r²SCAN+rVV10 run on C12H12AgN3O3S [P-1] finished: E_f = -0.07 eV atom⁻¹
r²SCAN+rVV10 run on barium lanthanum sulfide (BaLa4S5) [C2/m] finished: spectral reflectance R(λ) at 450 nm = 14 %, spectral reflectance R(λ) at 550 nm = 15 %, spectral reflectance R(λ) at 633 nm = 38 %, spectral reflectance R(λ) at 650 nm = 46 %
DFT-r2SCAN run on Y(OH)Se [P21/m] finished: energy above the hull (EAH) = 0.0 meV/atom, energy of cohesion = 5.14 eV atom⁻¹, mass density = 4.58 g/cm^3
r²SCAN shifted to the HSE06 gap+SOC run on Bi2O12S3 [R-3c] finished: long-wavelength refractive index = 1.71, ε∞ = 2.93, refractive index n (λ = 589 nm) = 1.75, long-wavelength Δn = 0.001, birefringence (λ = 589 nm) = 0.001, Abbe number Vd = 26
r²SCAN+rVV10 run on potassium lead bromide (KPbBr3) [R3c] finished: energy above the hull (EAH) = 41 meV/atom, energy of cohesion = 3.10 eV atom⁻¹, mass density = 4.33 g/cm^3, E_form (SOC) = -1.345 eV atom⁻¹
DFT-r2SCAN run on Sr3Ca7Au4 [C2/m] finished: volume per atom = 33.0 A^3/atom
DFT-HSE06 run on thallium fluoride (TlF3) [Pnma] finished: computed Eg^dir = 3.34 eV, bandgap calculated with spin–orbit coupling (SOC) = 3.30 eV, computed min. direct gap (incl. SOC) = 3.30 eV
DFT-HSE06 run on C14H14N2O3 [P-1] finished: computed Eg^dir = 3.25 eV, bandgap calculated with spin–orbit coupling (SOC) = 3.21 eV
r²SCAN+rVV10 run on BaGa2Po4 [I422] finished: Fermi-level density of states g(EF) in the presence of SOC = 0.05 per eV per atom
DFT-r2SCAN run on KSbClF3 [Pbca] finished: hole eff. mass (a direction) = 8.0 m₀, effective mass of holes in the b direction = 8.9 m₀
DFT-r2SCAN run on Ni3PtN [Pm-3m] finished: Fermi-level DOS projected onto Ni 3d orbitals (per eV per Ni atom) = 1.31, Fermi-level DOS projected onto Pt 5d orbitals (per eV per Pt atom) = 0.60, Fermi-level DOS projected onto N 2p orbitals (per eV per N atom) = 0.42
DFT-r2SCAN run on yttrium aluminum germanide (Y3AlGe3) [Cmcm] finished: Fermi-level DOS projected onto Y 4d orbitals (per eV per Y atom) = 0.73, Fermi-level DOS projected onto Al 3p orbitals (per eV per Al atom) = 0.18, Fermi-level DOS projected onto Ge 4s orbitals (per eV per Ge atom) = 0.022, Fermi-level DOS projected onto Ge 4p orbitals (per eV per Ge atom) = 0.21
DFT-r2SCAN run on intermetallic PdAg2Au3 [P21/m] finished: spectral reflectance R(λ) at 450 nm = 51 %, spectral reflectance R(λ) at 550 nm = 59 %, spectral reflectance R(λ) at 633 nm = 65 %, spectral reflectance R(λ) at 650 nm = 66 %
DFT-r2SCAN run on calcium copper gold phosphide (CaCuAuP) [P4/nmm] finished: elastic tensor component C11 = 151 GPa, elastic tensor component C12 = 75.2 GPa, elastic tensor component C13 = 49.5 GPa, elastic tensor component C33 = 89.7 GPa, elastic tensor component C44 = 13.3 GPa, elastic tensor component C66 = 66.6 GPa
DFT-r2SCAN run on Mn2Ga9 [P21/c] finished: g(EF) = 0.32 per eV per atom
r²SCAN+rVV10 run on sodium lanthanum tin sulfide (Na3La3SnS8) [R-3m] finished: computed bandgap = 1.22 eV
r²SCAN+U+rVV10 run on silver copper chloride (Ag2Cu2Cl7) [P-1] finished: volume per atom = 24.1 A^3/atom
r²SCAN+rVV10 shifted to the HSE06 gap run on barium manganese bismuth oxide (Ba2Mn2Bi2O) [P63/mmc] finished: computed energy difference ΔE (absorption onset minus band gap) = 0.30 eV, direct absorption onset at α = 10 μm⁻¹ = 1.83 eV, coefficient of direct absorption for 589 nm light = 26 per μm, ideal solar conversion efficiency of a 0.5 micron thick PV cell without phonon-assisted absorption = 23.8 %
r²SCAN+rVV10 run on Rb2MnSiS4 [Fddd] finished: mean Mn spin moment together with the spin it induces in its surroundings = 5 μ_B
r²SCAN+SOC run on C10H10AgClN4O4S [P21212] finished: valence-band spin splitting Δv = 12 meV, spin-splitting parameter α of the valence band = 0.09 eV Å, spin-splitting energy ΔE (CB) = 2 meV
DFT-r2SCAN run on LaScPd2Sn2 [P-3m1] finished: elastic tensor component C11 = 180 GPa, elastic tensor component C12 = 92.8 GPa, elastic tensor component C13 = 46.8 GPa, elastic tensor component C33 = 126 GPa, elastic tensor component C44 = 37.7 GPa, elastic tensor component C14 = 11.5 GPa
DFT-HSE06 run on C4H4Mo2N2O6 [Pbca] finished: computed bandgap = 2.13 eV
DFT-r2SCAN run on intermetallic La5AuSn2 [Pbam] finished: Fermi-level density of states g(EF) in the presence of SOC = 0.61 per eV per atom
r²SCAN+rVV10 run on potassium scandium uranium telluride (K2ScUTe4) [P2/m] finished: mean atoms-in-molecules (AIM) charge on K = 0.79 e, mean atoms-in-molecules (AIM) charge on Sc = 1.72 e, mean atoms-in-molecules (AIM) charge on U = 1.70 e, mean atoms-in-molecules (AIM) charge on Te = -1.25 e
DFT-r2SCAN run on Eu3InO6 [Cmc21] finished: total magnetic moment per atom = 1.80 μB/atom
DFT-r2SCAN run on Ca6K2O15Si4 [P2/c] finished: electron density-of-states effective mass = 0.48 m₀, effective density of states for electrons at T = 300 K = 8.3e+18 per cm³, E_CB2 − E_CB1 = 0.37 eV, mh* = 7.8 m₀, DOS effective mass m*_DOS (holes) = 8.5 m₀, effective density of states at the valence band edge at 300 K = 6.3e+20 per cm³
DFT-HSE06 run on potassium actinium telluride (KAcTe2) [R-3m] finished: computed Eg^dir = 2.97 eV, bandgap calculated with spin–orbit coupling (SOC) = 2.20 eV, computed min. direct gap (incl. SOC) = 2.67 eV
DFT-r2SCAN run on titanium gallium nitride (Ti6GaN) [R-3] finished: first-neighbor distance r(Ti–N) = 2.06 Å, first-neighbor distance r(Ti–Ga) = 2.81 Å
DFT-r2SCAN run on titanium bismuth antimonide (Ti2Bi3Sb) [Fmm2] finished: electric field gradient Vzz at Ti = -3.12 ×10²¹ V/m², asymmetry parameter of the electric field gradient at Ti = 0.10, magnitude of e²qQ/h at the Ti site = 18.6 MHz, highest-frequency Ti NQR line = 3.99 MHz, electric field gradient Vzz at Sb = -18.6 ×10²¹ V/m², asymmetry parameter of the electric field gradient at Sb = 0.68
DFT-r2SCAN run on SrIrPdGa2 [P4/nmm] finished: ⟨V_Bader⟩(Sr) = 17.7 Å³, ⟨V_Bader⟩(Ir) = 27.1 Å³, ⟨V_Bader⟩(Pd) = 21.7 Å³, ⟨V_Bader⟩(Ga) = 15.3 Å³
r²SCAN+rVV10 shifted to the HSE06 gap run on C9H10ClN3O [P-1] finished: direct absorption onset at α = 1 μm⁻¹ = 4.93 eV, computed energy difference ΔE (absorption onset minus band gap) = 0.62 eV, direct absorption onset at α = 10 μm⁻¹ = 5.19 eV, coefficient of direct absorption for 589 nm light = 0.00 per μm, ideal solar conversion efficiency of a 0.5 micron thick PV cell without phonon-assisted absorption = 0.0 %
DFT-r2SCAN run on intermetallic SrCaAu2Zn2 [P-3m1] finished: first-neighbor distance r(Au–Zn) = 2.61 Å, first-neighbor distance r(Ca–Zn) = 3.16 Å, first-neighbor distance r(Sr–Au) = 3.40 Å